Computed values

When a single B adatom on Nb(110) is calculated with r2SCAN+rVV10, the distance to the nearest Nb atom (at the easiest hop's saddle) is 2.12 Å, the height above the clean surface's outermost atom (at the easiest hop's saddle) is 1.26 Å, the Bader charge (at the easiest hop's saddle) is -0.95 e and the magnitude of its Hirshfeld spin moment (at the easiest hop's saddle) is 0.00 μB.